Calculated properties

PBEsol on r2SCAN+rVV10 geometries gives a (0001)-cut slab of B4 (wurtzite, P63mc) AlN with 7 cationic layers and vacuum on both sides (2×2 surface cell, positive face with 3 OH⁻ added, negative face with 3 H⁺ added, 1 In replacing Al per 33 Å² cell, located in the middle layers) (remark: not checked against measurements; sensitive to the arrangement of H; its sign can depend on which middle layer the dopants took) a change in E<sub>vac</sub>(positive polar face) − E<sub>vac</sub>(negative polar face) due to doping of -0.23 eV.